Computed values

Calculations on an H atom (of a hydroxyl; nearest O at 1.017 and 1.58 Å; its O has Zn at 2.04 Å (which has 5 O), In at 2.14 Å (5 O), Zn at 2.14 Å (4 O)) at interstitial H (charge -1; as a hydroxyl; nearest metals Zn at 2.3 Å, Zn at 2.3 Å, In at 2.5 Å, Zn at 2.6 Å and Zn at 2.6 Å) in indium zinc oxide (amorphous, 1 In per 5 Zn) with r²SCAN (remark: such values missed their lab check, which had only other elements; a learned potential made the glass; it may ionize in a larger cell; metals trap two of the electrons, and in HSE06 such forms are almost never as stable as charge +1; includes a lasting rearrangement of the glass) yield a nuclear quadrupole coupling constant C_Q of ²H of 0.154 MHz and an electric field gradient asymmetry parameter of 0.09.

With r²SCAN, we obtain for an H atom (neighbours Zn at 1.53 Å (which has 2 O); nearest O at 3.10 and 3.13 Å) at an O vacancy holding one H (charge -1; as H on metal; the missing O was bonded to 2 In and 1 Zn; nearest metals In at 1.4 Å, In at 2.4 Å, Zn at 2.6 Å, Ga at 3.1 Å and In at 3.7 Å) in low-density amorphous structure of InGaZnO$_{4}$ at 4.75 grams per cubic centimetre (remark: such values missed their lab check, which had only other elements; a learned potential made the glass; metals trap two of the electrons, and in HSE06 such forms are almost never as stable as charge +1) a nuclear quadrupole coupling constant C_Q of ²H of 0.074 MHz and an electric field gradient asymmetry parameter of 0.03.